DFT results

* Ga4Al3P6As (space group R3m), -0.5% biaxial strain in the (10-10) plane: PBEsol (remark: doubtful) electron effective mass m* 0.36 mₑ
* trigonal CdCl6CsSc (space group P312): LMBJ (remark: doubtful) electron effective mass m* 6.79 mₑ
* orthorhombic BaH4O4P2 (space group Ccce): r²SCAN+D3(BJ) electron effective mass m* 0.72 mₑ
* LiNbO3-type MgO3Ti, +0.75% [1-100] uniaxial strain: LDA (remark: doubtful: the k-points may have missed a band edge, or a crossing of bands) electron effective mass m* 1.91 mₑ
* orthorhombic CaMgO10Ti4 (space group Amm2), +0.5% [001] uniaxial strain: HSE06 (remark: doubtful) electron effective mass m* 1.27 mₑ
* La2TiGeO7 (space group Cmc21), +1.5% shear strain between [001] and [100]: PBEsol (remark: doubtful) electron effective mass m* 2.66 mₑ
* triclinic HgPbSe2Te2Zn2 (space group P1): HSE06 electron effective mass m* 0.29 mₑ
* Zn2HgTe3 (space group P1): PBEsol (remark: doubtful: the gap is so narrow that the bands may be inverted) electron effective mass m* 0.08 mₑ
* kyanite (Al2O5Si): r²SCAN+D4 electron effective mass m* 0.42 mₑ
* Rb2LiNF6 (space group Fm-3m): r²SCAN electron effective mass m* 1.86 mₑ
* monoclinic CsLiNaSb (space group P21/m): PBEsol electron effective mass m* 0.18 mₑ
* rhombohedral CsF6Os (space group R-3m), under uniaxial strain of +1% in the [1-100] direction, other dimensions fixed: r²SCAN (remark: doubtful) electron effective mass m* 5.57 mₑ
* 15R-CSi (space group R3m), +0.8% [1-100] uniaxial strain: OFR2 electron effective mass m* 0.35 mₑ [expt.: unstrained CSi (15R, R3m): electron mass 1 m_e]
* rhombohedral Cr2KO8RbSr (space group R3m): HSE06 electron effective mass m* 2.61 mₑ
* orthorhombic AuOSY (space group Cmme): r²SCAN electron effective mass m* 1.49 mₑ
* Rb2PdS2 (space group Cmc21): PBEsol electron effective mass m* 0.75 mₑ
* rhombohedral MgS (space group R3m): rVV10 electron effective mass m* 0.25 mₑ
* rhombohedral ordered In0.6Al0.4P (space group R3m): r²SCAN electron effective mass m* 0.38 mₑ
* orthorhombic As5Ga3Sb2 (space group Imm2): PBEsol electron effective mass m* 0.16 mₑ
* orthorhombic BaCaO6Zr2 (space group Amm2): mBJ electron effective mass m* 0.87 mₑ
* rhombohedral InTe6Y3 (space group R3m): rev-vdW-DF2 (remark: doubtful: the gap is so narrow that the bands may be inverted) electron effective mass m* 0.35 mₑ
* monoclinic Br4HgTi2 (space group C2/m): r²SCAN+rVV10 (remark: doubtful: the gap is so narrow that the bands may be inverted) electron effective mass m* 1.44 mₑ
* rhombohedral Al6InSb7 (space group R3): PBEsol (remark: doubtful) electron effective mass m* 0.16 mₑ
* monoclinic C4HAs5 (space group P21/c): rVV10 electron effective mass m* 0.98 mₑ
* rhombohedral AgF6Na2Tl (space group R3), -1% (11-20) biaxial strain: PBEsol electron effective mass m* 0.57 mₑ
* rhombohedral Mg2Pb3S4Se (space group R3m): SCAN electron effective mass m* 0.35 mₑ
* monoclinic Au2GeSe3 (space group Cc): TASK (remark: doubtful) electron effective mass m* 1.19 mₑ
* tetragonal BaPbTe2 (space group P4/mmm): TASK electron effective mass m* 0.19 mₑ
* orthorhombic FeSi2, +3% (100) biaxial strain: PBEsol (remark: doubtful: two programs disagree under PBEsol) electron effective mass m* 3.48 mₑ
* monoclinic HgKTe (space group C2/m): LDA electron effective mass m* 0.16 mₑ
* triclinic Al2As6BGaIn2 (space group P1), P1 atomic arrangement with 60% mixed pairs: r²SCAN electron effective mass m* 0.08 mₑ
* tetragonal CuInMn2Te4 (space group I-42m): r²SCAN electron effective mass m* 0.62 mₑ